Simulation summary

## Zn2InGaP2O2 (Pm), 1 + 1 superlattice
WC results
density of states within about 0.4 eV of the Fermi level: 0.109 states/eV per atom

## SrPt2SnSi (P4/nmm)
vdW-DF-cx results
remark: doubtful: the cells may differ in a second way, such as a distortion that only some of them made, so their differences needn't come from the stated change
density of states within about 0.4 eV of the Fermi level: 0.447 states/eV per atom